DFT results

| Formula | System | Functional | Remark | Energy relative to the polar Pca21 phase [meV per formula unit] |
|---|---|---|---|---|
| (Ge, Ti)-codoped t-Hf0.5Zr0.5O2 (P42/nmc) with dopants on 6.25% and 6.25% of cation sites, respectively | fully relaxed, single Hf14Zr14Ge2Ti2O64 SQS | PBEsol | the same calculation in r2SCAN+rVV10 missed its lab check | 0.0 |
| (Sc, V)-codoped t-ZrO2 (P42/nmc) with dopants on 9.38% and 9.38% of cation sites, respectively | fully relaxed, single Zr26Sc3V3O64 SQS | LDA | the same calculation in r2SCAN+rVV10 missed its lab check | -34.3 |
| Hf0.25Zr0.75O2:Gd (6.25 cat%) in the monoclinic P21/c phase with compensating V_O on 1.56% of sites | fully relaxed, single Zr23Hf7Gd2O63 SQS | LDA | not checked against measurements | -28.9 |
| HfO2 with the monoclinic P21/c structure and dual cation substitution by Mg (3.12%) and Nb (6.25%) | fully relaxed, single Hf29Nb2MgO64 SQS | HSE06 on r2SCAN+rVV10 geometries | not checked against measurements | -67.3 |